Calculated properties

With PBEsol, we obtain for Ti2W [I4/mmm, No. 139] (-0.75% biaxial strain in the (001) plane) a lattice constant a of 3.167 Å, a lattice constant c of 9.528 Å, a density of 9.713 g/cm³, a mean distance to the nearest neighbour of 2.681 Å, a shortest distance from W to its first shell of neighbours of 2.681 Å and a longest distance from W to its first shell of neighbours of 2.681 Å.